Simulation summary

GeSiC₂ (space group Pmc2₁) (carriers: holes) was studied in PBEsol, with HSE06's band energies, where its hole mobility from full matrix elements, along the best axis equals 560 cm²/(V s), its weighted hole mobility, the mobility times the density-of-states mass to the power 3/2 equals 260 cm²/(V s), its momentum relaxation time of holes equals 140 fs, its size of the Seebeck coefficient with 10¹⁸ holes per cm³, by that model equals 430 μV/K, its acoustic phonons' share of the holes' resistance, to the nearest 5% equals 35 % and its holes' density-of-states mass on HSE06's bands equals 0.91 mₑ.
Within PBEsol, with HSE06's band energies, Y₂TeS₂ (space group P3̄m1) (carriers: holes) is found to have a hole mobility from full matrix elements, along the best axis of 61 cm²/(V s), a hole mobility in the basal plane, where the crystal is tetragonal, trigonal or hexagonal of 53 cm²/(V s), a hole mobility along c, where the crystal is tetragonal, trigonal or hexagonal of 61 cm²/(V s), a weighted hole mobility, the mobility times the density-of-states mass to the power 3/2 of 18 cm²/(V s), a momentum relaxation time of holes of 18 fs and a size of the Seebeck coefficient with 10¹⁸ holes per cm³, by that model of 370 μV/K.
Within PBEsol, with HSE06's band energies, chalcopyrite BeSiN2 (space group I-42d) (carriers: holes) is found to have a hole mobility from full matrix elements, along the best axis of 79 cm²/(V s), a hole mobility in the basal plane, where the crystal is tetragonal, trigonal or hexagonal of 74 cm²/(V s), a hole mobility along c, where the crystal is tetragonal, trigonal or hexagonal of 79 cm²/(V s), a weighted hole mobility, the mobility times the density-of-states mass to the power 3/2 of 620 cm²/(V s), a momentum relaxation time of holes of 47 fs and a size of the Seebeck coefficient with 10¹⁸ holes per cm³, by that model of 650 μV/K.
Within PBEsol, with HSE06's band energies, HgCdBe₂Te₄ (space group I4̄2m) (carriers: holes) is found to have a hole mobility from full matrix elements, along the best axis of 380 cm²/(V s), a hole mobility in the basal plane, where the crystal is tetragonal, trigonal or hexagonal of 380 cm²/(V s), a hole mobility along c, where the crystal is tetragonal, trigonal or hexagonal of 250 cm²/(V s), a weighted hole mobility, the mobility times the density-of-states mass to the power 3/2 of 43 cm²/(V s), a momentum relaxation time of holes of 55 fs and a size of the Seebeck coefficient with 10¹⁸ holes per cm³, by that model of 290 μV/K.